| Crystal | Theory | Remark | Result |
|---|---|---|---|
| C diffusion within the Σ5 symmetric tilt grain boundary with (210) boundary plane and [001] tilt axis in fcc Cu | DFT-r2SCAN | this method missed its lab check | [001] diffusion activation energy, migration plus any defect formation 0.60 eV; [1$\bar{2}$0] diffusion activation energy, migration plus any defect formation 0.92 eV; change in diffusion activation energy from bulk to boundary (direction of lowest activation energy) -0.56 eV; activation energy of the triple product sδD_gb minus that of bulk diffusion (easiest direction) -1.38 eV |
| silicon diffusion along the Σ=13 (510)[001] symmetric tilt boundary of body-centred cubic Mo | DFT-PBEsol | the same calculation in r2SCAN missed its lab check | [001] diffusion activation energy, migration plus any defect formation 2.45 eV |
| W diffusion along the (10$\bar{1}$1)[1$\bar{2}$10] symmetric tilt grain boundary in hcp Ru | DFT-PBEsol | the same calculation in r2SCAN missed its lab check | [1$\bar{2}$10] diffusion activation energy, migration plus any defect formation 4.24 eV; [10$\bar{1}$$\bar{2}$] diffusion activation energy, migration plus any defect formation 4.90 eV; change in diffusion activation energy from bulk to boundary (direction of lowest activation energy) -1.31 eV; activation energy of the triple product sδD_gb minus that of bulk diffusion (easiest direction) -1.55 eV |